Simulation summary

## Al3Y [P63/mmc], randomly placed Y vacancies, 6.2 per 100 lattice sites, or 25% of the Y sites
LDA on PBEsol geometries results
remark: a cell changed shape, which a film might not allow
density of states at the Fermi level: 0.36 states/(eV atom)

## the aqueous oxidation of the Si-H bond of Si(GeH3)3-H (a cluster model of SiGe) by H2SO5, 3 further explicit waters, etchant at 1 mol/L, its parts already together, one-step oxidation
LC-ωPBE-D3(BJ)/SMD//B3LYP-D4 results
remark: this method missed its lab check; B3LYP-D4 and ωB97M-V disagree, so the saddle may be misplaced
Gibbs energy barrier at 25 °C (largest rise from the reactants or any minimum reached first): 150.4 kJ/mol
log10 of the Eyring rate per bond in s⁻¹ (25 °C, 1 mol/L of preassociated etchant): -13.5

## CdF2(111), ligand transfer F* + BCl3 → Cl* + BFCl2, which hands Cl to a top Cd atom (originally bonded to 7 F), 1.50 nm² cell
RPBE//r2SCAN+rVV10 results
remark: r2SCAN+rVV10 missed its lab check on barriers; a barrierless path may exist; a more strongly bound state lies off this path; the saddle may be that of another motion
overall barrier (largest rise from any state to a later one, desorption included): 0.13 eV

## Ti(cyclo[CCHCHCHCH]) adsorbed on Al-terminated γ-TiAl(110) precovered with 15.3 Al per nm², surface cell area 1.37 nm²
optB88-vdW//rev-vdW-DF2 results
remark: the same calculation in rev-vdW-DF2 missed its lab check on clean surfaces; the surface itself rearranges; the layer rearranges into a higher form than its reference, and a lower one may exist
formation energy (against Ti(s), CH4(g) and H2(g)): 3.66 eV
change in adsorption energy from the clean surface (positive if weaker): -0.92 eV